First-principles data

r2SCAN meta-GGA gives neutral Ti$_\text{Ni}$ in orthorhombic Hf$_{2}$TiNi$_{4}$Ge$_{4}$ (space group No. 71) (33-site supercell, all Δμ = 0 relative to the elemental phases) a formation energy E$_{f}$ of 1.63 eV.
HSEsol gives the tetragonal Ag$_{2}$CuInS$_{4}$(100) surface (space group No. 82) (film 8.4 angstroms in thickness) a calculated band gap of 0.00 eV.
SCAN+rVV10 gives BeCdSe2 (space group Pmc21) a calculated minimum vertical band gap of 1.959 eV.
rVV10 predicts that TaSnPtS6 (space group Cm) has a mean atomic volume of 21.7 Å³/atom.
MACE-MPA-0 (machine-learned potential) gives Ti4MnIr (space group P4/mmm) a lowest optical phonon frequency at Γ (imaginary shown as negative) of 96.20 cm⁻¹.
r2SCAN meta-GGA gives the cubic Sc$_{6}$In$_{2}$O(111) surface (space group No. 225) (film 5.1 angstroms in thickness) a mean nearest-neighbour (NN) spacing of 2.436 Å, a separation of the film's two opposite outermost atomic planes of 2.697 Å and a shortest nearest-neighbor distance of 2.228 Å.
r2SCAN meta-GGA predicts that S$_\text{O}$ in alpha-silver aluminate (1 out of 26) has a substitutional energy of 3.95 eV.
DFT (PBEsol) predicts that hexagonal La$_{6}$GaSb$_{2}$ (space group No. 189) has a calculated band gap of 0.00 eV.
r2SCAN+D3(BJ) predicts that PtSeTe (space group P3m1) has a cell parameter a of 3.906 Å and a c-axis length of 25.60 Å.
DFT (PBEsol) gives tetragonal Sc$_{5}$HfAg$_{4}$ (space group No. 123) a mean atomic volume of 19.9 Å³/atom.
r2SCAN meta-GGA predicts that Hf3V2W4 (space group Immm) has a mean density of states in a window of roughly ±0.4 eV centred on E$_{F}$ of 0.989 states/eV per atom and a mixing enthalpy with respect to I4/mmm Hf$_{5}$W$_{4}$ and I4/mmm V$_{5}$W$_{4}$ of 10.01 meV atom⁻¹.
HSE06 hybrid DFT gives neutral Hf$_\text{Zn}$ in tetragonal HfNi$_{2}$ZnAl$_{4}$ (space group No. 139) (32-site supercell, all Δμ = 0 relative to the elemental phases) (remark: doubtful: it includes the strain energy of another functional's geometry) a formation energy E$_{f}$ of 0.56 eV.
r2SCAN+SOC predicts that the (101) surface of PdZnIn4 (space group P4/mmm) (7.4 Å film) has a mean density of states in a window of roughly ±0.2 eV centred on E$_{F}$ of 0.469 states/eV per atom.
DFT (PBEsol) gives the orthorhombic Ta$_{5}$Pt(010) surface (space group No. 65) (film 6.7 angstroms in thickness) a mean density of states in a window of roughly ±0.2 eV centred on E$_{F}$ of 1.149 states/eV per atom.
HSE06 hybrid DFT gives the monoclinic YBiO$_{4}$(010) surface (space group No. 15) (film 11.0 angstroms in thickness) a calculated minimum vertical band gap of 2.737 eV.
DFT (PBEsol) predicts that neutral V$_\text{Mo}$ in orthorhombic Zr$_{2}$MoGe$_{6}$ (space group No. 21) (36-atom supercell) has a mean density of states in a window of roughly ±0.4 eV centred on E$_{F}$ of 0.373 states/eV per atom.
HSE06 hybrid DFT predicts that a sheet of CaTlBr3 has a calculated widest gap in the density of states around E$_{F}$ of 4.810 eV and a calculated energy of the lowest unoccupied state relative to the highest occupied state of 4.810 eV.
LDA+SOC gives Hf$_\text{U}$ in cubic uranium trisilicide (USi$_{3}$) (space group No. 221) (25% Hf-doped) a mean density of states in a window of roughly ±0.4 eV centred on E$_{F}$ of 0.699 states/eV per atom.
SG4 predicts that the (010) surface of Ti2NiAs (space group P21/m) (5.4 Å film) has a mean density of states in a window of roughly ±0.2 eV centred on E$_{F}$ of 1.331 states/eV per atom.
DFT (PBEsol) gives hexagonal PtSn a mean density of states in a window of roughly ±0.4 eV centred on E$_{F}$ of 0.333 states/eV per atom.
optB88-vdW gives the rhombohedral Mg$_{4}$IrRh$_{3}$(10$\bar{1}$0) surface (space group No. 166) (film 5.0 angstroms in thickness) a WF of 3.89 eV.
HSE03 gives C$_\text{B}$ in CuAl2-type dichromium boride (1 out of 8) a mean density of states in a window of roughly ±0.4 eV centred on E$_{F}$ of 0.529 states/eV per atom.
r2SCAN+SOC predicts that P substituting for Bi in NiBiTe (space group P3m1) (1 in 9) has a mean density of states in a window of roughly ±0.4 eV centred on E$_{F}$ of 0.429 states/eV per atom.
DFT-LDA gives Rh substituting for Si in SiN2 (space group Pa-3) (1 in 16) a net magnetic moment of the simulation cell (spin only) of 0.977 Bohr magnetons and a maximum local spin moment of 0.412 Bohr magnetons.